DFT results

Formula  Space group  Case  Theory  Remark  Formation energy [eV per atom]
Sr2NF  #227  -  DFT (r2SCAN)  -  -2.07
LaVxY1−xO3 (x = 0.75)  #62  random substitutional alloy  r2SCAN+U  -  -3.38
CaIrxPt1−xO3 (x = 0.75)  #63  random substitutional alloy  DFT (r2SCAN)  -  -1.87
Ba2ZnN2  I4/mmm  -  DFT (r2SCAN)  -  -0.61
YCu3O4  Pm-3n  -  DFT (r2SCAN)  -  -1.62
Mg0.233Y0.767S  Fm-3m  random alloy  DFT (r2SCAN)  -  -2.08
(MoxNi1−x)2B (x = 0.75)  #140  random substitutional alloy  DFT (r2SCAN)  -  -0.23
W1−xVx (x = 0.5)  #229  random substitutional alloy  DFT (r2SCAN)  -  -0.07
Ni5O8  C2/m  -  r2SCAN+U  -  -0.88
ZrNi4In  F-43m  -  DFT (r2SCAN)  -  -0.38
V2Mo7  #164  -  DFT (r2SCAN)  -  -0.10
Sr2V0.733Rh0.267O4  I4/mmm  random alloy  r2SCAN+U  -  -2.85
SrRuO3  #167  -  DFT (r2SCAN)  -  -2.05
Ni3Sn(PO4)4  #6  -  DFT (r2SCAN)  -  -1.89
NbxMn1−xB2 (x = 0.5)  #191  random substitutional alloy  DFT (r2SCAN)  -  -0.52
YxMg1−xNiSb (x = 0.238)  #216  random substitutional alloy  DFT (r2SCAN)  -  -0.54
NiTaSbO6  P42/mnm  random alloy  r2SCAN+U  -  -2.20
Zr6SiSb2  P-62m  -  DFT (r2SCAN)  -  -0.81
ThRu3C  #221  -  DFT (r2SCAN)  -  -0.30
Ti1.25Zr3.75Ge3  #193  random substitutional alloy  DFT (r2SCAN)  -  -0.81
GaxAl1−xSb (x = 0.378)  #216  random substitutional alloy  r2SCAN+rVV10  -  -0.22
Sn2SeS3  #31  -  r2SCAN+rVV10  -  -0.49
BaCu2O3  #65  -  DFT (r2SCAN)  -  -1.49
Cu3AsS2Se2  #121  random substitutional alloy  DFT (r2SCAN)  -  -0.23
Y1.5La1.5Ru  #62  random substitutional alloy  DFT (r2SCAN)  The cell didn't keep the structure that is given, since the atoms of one kind of site moved 0.26 Å together, so its values are those of a distorted form  -0.26
InxGa1−xSe (x = 0.5)  #187  random substitutional alloy  r2SCAN+rVV10  -  -0.65
Tl4LaF7  #12  -  r2SCAN+rVV10  -  -2.65
Ni0.746Ir0.254  Fm-3m  random alloy  DFT (r2SCAN)  -  0.02
Cu2HgGe0.867Sn0.133S4  #121  random substitutional alloy  DFT (r2SCAN)  -  -0.38
WMoTe4  Cm  -  r2SCAN+rVV10  -  -0.20
C18H8O6Re2  #14  -  r2SCAN+rVV10  -  -0.21
CdS1−xSex (x = 0.114)  #186  random substitutional alloy  r2SCAN+rVV10  -  -0.78